Calculated properties

Calculations on Mn2Fe4SnSi (P4/mmm) (1 + 1 superlattice) with DFT (PBEsol) yield an average volume per atom of 12 Å³/atom.
Calculations on YGe₂ (I4₁/amd, No. 141) with HSE06 hybrid DFT yield a formation energy from the elements of -0.6 eV atom⁻¹.
Calculations on Nb2Fe (I4/mmm) with MS-B86bl yield a formation energy from the elements of 0.0 eV atom⁻¹.
With PET-OMat-S (machine-learned potential), we obtain for Fe₂Ni₅Pd₅ (Pmma, No. 51) (superlattice with 2/2 periodicity) a K0 of 145 GPa.
With Stillinger-Weber (force field), we obtain for CdHgTe2 (P3m1) (2 + 2 superlattice) a G_Hill of 17.04 GPa, a polycrystalline Young's modulus (Hill) of 45.08 GPa, a Poisson's ratio from the Hill-averaged bulk and shear moduli of 0.323, a polycrystalline longitudinal elastic wave velocity vl of 3.058 km/s, an aggregate shear-wave velocity VS of 1.563 km/s and an elastic-constant Debye temperature TD of 161.2 K.
With MS2, we obtain for SrY₂Se₂S₂ (P2/m, No. 10) (superlattice with 3/3 periodicity) a hole eff. mass (directional harmonic avg.) of 0.784 m₀.
Calculations on a freestanding sheet of GeP (bilayer, 0° twist, P atop P) with HISS yield a theoretical lowest direct band-gap energy E_dir of 3.018 eV.
With r2SCAN meta-GGA, we obtain for MnPd2Ge (Cmcm) a density of states within about 0.4 eV of the Fermi energy of 0.343 states/eV per atom, a spin polarization near the Fermi level of -7.28 % and a largest local spin magnetic moment μ_spin of 4.095 μ_B.